Calculations on a complex of Zr-site Al and Zr-site La in monoclinic ZrO2 (charge -1, spin 1/2, about C1 symmetry, nucleus: Zr with 7 O at 2.02 to 2.34 Å, 3.62 Å from the atom with the most spin) with r2SCAN on HSE06 geometries (remark: this charge is never the stable one) yield a CQ(⁹¹Zr) of -28.4 MHz and a site spin magnetisation (Voronoi-cell integration) of -0.002 electrons.